Computed values

HSE06 on r²SCAN geometries predicts that an In atom (bonded to 6 O; to 5 O without the defect; 2.65 Å from the defect) at interstitial H (charge -1; as a hydroxyl; nearest metals In at 2.6 Å, In at 2.6 Å, In at 2.8 Å, In at 2.9 Å and In at 3.0 Å) in amorphous In<sub>2</sub>O<sub>3</sub> (remark: such values missed their lab check, which had only other elements; a learned potential made the glass; it may ionize in a larger cell; metals trap two of the electrons, and in HSE06 such forms are almost never as stable as charge +1; includes a lasting rearrangement of the glass) has a ¹¹⁵In NQCC (C_Q) of -310 MHz.
r²SCAN gives an In atom (neighbours O at 2.07, 2.11, 2.14, 2.17 and 2.20 Å; nearest metal Zn at 3.06 Å; 2.31 Å from the defect) at an O vacancy (charge +2; the missing O was bonded to 2 In, 1 Ga and 1 Zn; nearest metals In at 2.3 Å, Zn at 2.4 Å, In at 2.5 Å, Ga at 2.8 Å and Zn at 3.3 Å) in amorphous InGaZnO4 (remark: such values missed their lab check, which had only other elements; a learned potential made the glass) a ¹¹⁵In NQCC (C_Q) of 156 MHz and an asymmetry parameter of the nuclear quadrupole interaction of 0.15.